First-principles data

With RPBE, we obtain for H$_{2}$O on Ir(111) precovered with 0.25 ML O in fcc sites, (2×2) cell (molecular adsorption, coverage 0.98 nm⁻²) a shortest bond from adsorbate O to surface Ir of 2.37 Å.
With r²SCAN, we obtain for polar orthorhombic (Pca2_1) HfO$_{2}$, Gd on 3.12% of cation sites, Sc on 3.12% of cation sites, compensating O vacancies on 1.56% of O sites (mechanically free, single Hf$_{30}$GdScO$_{63}$ SQS, monodomain, long axis as 1, polarization as 3, sign of P taken from the fluorite reference) (remark: not checked against measurements) an elastic constant C11 of 369 GPa, an elastic constant C22 of 398 GPa, an elastic constant C33 of 399 GPa, an elastic constant C23 of 132 GPa, an elastic constant C13 of 111 GPa and an elastic constant C12 of 144 GPa.
Calculations on the etch step F2(g) → F (on a further Si and a further Si) + F (on the site's own Si), with the surface's Si-Si and Si-Si parted (the first reaction of F2 near the Si-Si dimer bond of (*O)(*Si)(*SiH)SiH; O inserted in one of its back bonds) on Si(100)-(2×1), with one H on each dimer atom (1.18 nm² cell) with r²SCAN+rVV10 (remark: this method missed its lab check on barriers; another bond may react more easily; no saddle was found) yield an activation barrier (from the start of the path) of 0.00 eV.
Calculations on interstitial O in AlSb (space group F-43m) (charge -2, no free-carrier scattering, 1e20 defects/cm³) with HSE06 (partly with r²SCAN force constants) + T-matrix and Boltzmann transport (remark: the same calculation in r2SCAN missed its lab check on dopants that give free carriers; the defect's scattering is probably a little low) yield a mean phonon-defect scattering rate from the force-constant change alone (0.5 THz) of 0.17 ns⁻¹, a mean phonon-defect scattering rate from the force-constant change alone (1 THz) of 3.2 ns⁻¹, a mean phonon-defect scattering rate from the force-constant change alone (1.5 THz) of 27 ns⁻¹, a mean phonon-defect scattering rate from the force-constant change alone (2 THz) of 90 ns⁻¹ and a mean phonon-defect scattering rate from the force-constant change alone (3 THz) of 120 ns⁻¹.
With TASK, we obtain for O interstitial near the amorphous SiO$_{2}$/amorphous InGaZnO$_{4}$ interface (0.4 Å into the amorphous InGaZnO4 from interface 2, bonded to 1 O + 1 Si at charge +1, bonded to 1 Si + 1 Zn at charge -2) (remark: one site in one model; a metastable level in HSE06; the glass itself may hold the carrier; the defect moves or rebonds away from this site; not converged with the cell's size; the same calculation in HSE06 missed its lab check) a transition level above valence band of amorphous InGaZnO4 (-1/-2) of 0.52 eV.
With r²SCAN with semicore states, we obtain for a Zn atom (bonded to 4 O at 1.91 to 2.02 Å) in amorphous oxide with a metal composition of In:Ga:Zn = 1:3:2 (undefected host, quenched structure no. 4) (remark: such values missed their lab check; a learned potential made the glass) a quadrupole coupling C_Q of ⁶⁷Zn of -21.5 MHz.
Calculations on MoCl5 adsorbed on a full inhibitor layer of pinacolborane (bound by HBpin + H* → BC6H12O2* + H2; 2.8 per nm²), less one molecule per cell, on amorphous SiO$_{2}$ surface with an OH density of 4.1 nm⁻² (slab cell with a surface area of 1.45 nm²) with transition-state theory on r²SCAN+rVV10 (remark: not checked against measurements; one patch of a glass that a learned potential made; the slab has a lower form; with estimated vibrations) yield a Arrhenius activation energy of molecular desorption (400 °C) of 0.60 eV, a log10 of the prefactor of molecular desorption in s⁻¹ (400 °C) of 16.5, a log10 of the rate constant of molecular desorption in s⁻¹ (250 °C) of 10.7, a log10 of the rate constant of molecular desorption in s⁻¹ (400 °C) of 12.1 and a log10 of the rate constant of molecular desorption in s⁻¹ (550 °C) of 12.9.
With optB88-vdW//PBE0-D3(BJ), we obtain for the gas-phase reaction MoF3 → MoF2 + F a reaction enthalpy at 298 K of 561.2 kJ/mol.
With rev-vdW-DF2, we obtain for CF$_{3}$COOH on an initially clean (110) surface of NiAl (molecular adsorption, coverage 1.08 nm⁻²) a shortest bond from adsorbate O to surface Al of 1.82 Å.
Calculations on an isolated pair of neutral Sc and Ta atoms (lowest electronic state found, spin-unrestricted) with scalar-relativistic r²SCAN yield an expectation value of S² (1.3 Å apart) of 1.01, an expectation value of S² (1.4 Å apart) of 1.01, an expectation value of S² (1.5 Å apart) of 1.01, an expectation value of S² (1.6 Å apart) of 1.01, an expectation value of S² (1.8 Å apart) of 2.04 and an expectation value of S² (2 Å apart) of 2.06.
Calculations on wz-AlN with a cation-site Gd concentration of 33.3% (biaxially strained (-3%) (0001) film, single Al$_{32}$Gd$_{16}$N$_{48}$ SQS, coherent polarization reversal through the layered hexagonal phase) with GGA-PBEsol yield a spontaneous polarization (half the charge switched along c) of 123.5 μC/cm².
With ωB97X-D3(BJ), we obtain for gaseous LuF2⁺ (singlet, cation of: lutetium difluoride) a Lu-F distance (center to ligand) of 1.885 Å and a F-Lu-F angle of 112 degrees.
With r²SCAN, we obtain for an O atom (bonded to 1 Ga and 3 Zn; 3.24 Å from the defect) at interstitial H (charge -1; as a hydroxyl; nearest metals Ga at 2.2 Å, Ga at 2.5 Å, Ga at 2.7 Å, Zn at 2.8 Å and In at 3.0 Å) in a-InGaZnO$_{4}$ (remark: such values missed their lab check; a learned potential made the glass; metals trap two of the electrons, and in HSE06 such forms are almost never as stable as charge +1; includes a lasting rearrangement of the glass) a quadrupole coupling C_Q of ¹⁷O of 3.65 MHz and a field-gradient asymmetry η of 0.60.
With r²SCAN on r²SCAN+rVV10 geometries, we obtain for a C atom (bonded to 3 H and Si; one of 3 alike) of intact adsorbed SiMe3(OH) on bare CoSi2(111), ending in a Si-Co-Si trilayer (coverage 0.91 per nm²) (remark: the hole is probably overscreened in this small cell) a Bader charge of C (with the core hole, counting its charge) of -1.47 e and an adsorbate's gain of Bader electrons with the core hole (which overstates the charge transfer) of 0.26.
Calculations on an O atom (bonded to 4 In; 3.66 Å from the defect) at interstitial H (charge -1; as a hydroxyl; nearest metals Zn at 2.0 Å, In at 2.4 Å, In at 2.7 Å, In at 2.7 Å and In at 3.0 Å) in amorphous In-Zn-O with In:Zn = 1:1 with HSE06 on r²SCAN geometries (remark: such values missed their lab check; a learned potential made the glass; metals trap two of the electrons, and in HSE06 such forms are almost never as stable as charge +1) yield a quadrupole coupling C_Q of ¹⁷O of 2.64 MHz.
Calculations on Cp adsorbed on Ni/Si-terminated NiSi(010) (axes b < a < c) with rev-vdW-DF2 yield a shortest bond from adsorbate C to surface Si of 1.91 Å, a shortest bond from adsorbate C to surface Ni of 2.12 Å and a longest C-C bond length within the adsorbate of 1.57 Å.
Calculations on the gas-phase dissociative electron attachment e⁻ + InH3(py) → InH2(py)⁻ (as loosely held pieces) + H (py: pyridine) with ωB97M-V//ωB97X-D3(BJ) (remark: not checked against measurements) yield a thermochemical threshold energy at 0 K of 2.13 eV.
Calculations on the reaction MoCl5 → MoCl4* + Cl* at a full inhibitor layer of acetic acid (bound by AcOH → C2H3O2* + H*; 3.2 per nm²), less one molecule per cell, on clean (001) surface of C54-type TiSi$_{2}$ (slab cell with a surface area of 1.57 nm²) with r²SCAN+rVV10 (remark: the slab has a lower form) yield a Bader charge of the reacting Ti atom at the transition state of 1.40 e, a Bader charge of the reacting Si atom at the transition state of -0.43 e, a Bader charge of the reacting Mo atom at the transition state of 1.21 e and a Bader charge of the reacting Cl atom at the transition state of -0.65 e.
With RPBE ΔSCF on r²SCAN+rVV10 geometries, we obtain for a C atom (bonded to 3 H and Al, and to Rh of the surface) of intact adsorbed AlMe2(OiPr) on pristine rhodium (111) substrate (adsorption density 1.01 nm⁻²) (remark: its lab check passed, but had no case like this; partly dissociated, with a bond stretched by over 18%; at best metastable, as a reacted form is lower) a core-level C 1s binding energy (from the Fermi level, calibrated to one measured line) of 283.67 eV.
With PBEsol + a Boltzmann size-effect model, we obtain for Pt2Si (space group I4/mmm) (averaged over orientations, single crystal with fully diffuse surfaces) (remark: not checked against measurements; its bulk resistivity comes from a calculation that missed its lab check) a square-wire resistivity at 295 K (5 nm wide) of 33.4 μΩ cm, a square-wire resistivity at 295 K (10 nm wide) of 19.1 μΩ cm, a square-wire resistivity at 295 K (20 nm wide) of 11.7 μΩ cm and a square-wire resistivity at 295 K (50 nm wide) of 7.16 μΩ cm.
Calculations on polar orthorhombic (Pca21) ZrO2 with Ti on 6.25% of the cation sites ((111) film at -2% biaxial strain, one quasi-random Zr30Ti2O64 cell, uniform polarization reversal with the polar and spacer layers swapping roles) with r²SCAN+rVV10 yield a mean travel of the anions relative to the cations of 0.610 Å and an effective charge of an anion over its travel of -1.98 e.
Calculations on F-43m 3C-SiC with 1.56% In occupancy of the Si site (7.6×10²⁰ cm⁻³) (periodically doped with neutral impurities, r2SCAN cell parameters from before doping, excluding SOC) with r²SCAN (remark: not checked against measurements; its carriers are neither clearly free nor bound) yield a magnetic moment per dopant of 0.87 μB, a magnetic moment on In of 0.05 μB and a magnetic moment on In's neighbors of 0.22 μB.
With ωB97M-V/C-PCM//B3LYP-D4, we obtain for the aqueous cleavage of the Al-O bond of AlF2(H2O)-OAl(OH)2(H2O) (a cluster model of Al2O3) by HF2⁻ (3 further explicit waters, etchant at 1 mol/L, a path on which the metal first binds the new group) (remark: this method missed its lab check; includes the metal's uptake of water; the metal may hold too few waters; forms with a further bridge, which can be much lower, were left out) a Gibbs energy of the product complex relative to the separated reactants (25 °C) of -63.6 kJ/mol.
Calculations on the reaction H* + H* → H2(g) (recombinative desorption) at the two atoms of the upper terrace's last dimer (Ge-H and Ge-H) on otherwise bare Si(001)-2×1 surface with rebonded SB-type steps (lateral cell area of 4.73 nm²) with RPBE//r²SCAN+rVV10 (remark: r2SCAN+rVV10 missed its lab check on barriers; a structure isn't fully relaxed; the steps were kept buckled, though a level form with spins is lower in some methods) yield a reverse barrier (from the adsorbed products) of 0.89 eV.